DFT results

With harmonic transition-state theory on RPBE//rev-vdW-DF2, we obtain for the dissociation of adsorbed HCOOH into adsorbed HCOO and H on (CH3)3CN-precovered Mo(110) (1.7 (CH3)3CN per nm²) (surface cell area 1.75 nm²) (remark: any barrier to entering the layer is left out; further bonds break past the saddle) a base-10 logarithm of the reaction probability per incident gas molecule at 300 °C, if not blocked by the layer of -1.9.
Calculations on the reaction NH3* → NH2* + H* on Ru(0001) precovered with 1.3 cod per nm² (1.59 nm² cell, cod: 1,5-cyclooctadiene) with harmonic transition-state theory on rev-vdW-DF2 (remark: this method missed its lab check on clean surfaces' barriers; any barrier to entering the layer is left out) yield a base-10 logarithm of the reaction probability per incident gas molecule at 300 °C, if not blocked by the layer of -3.5.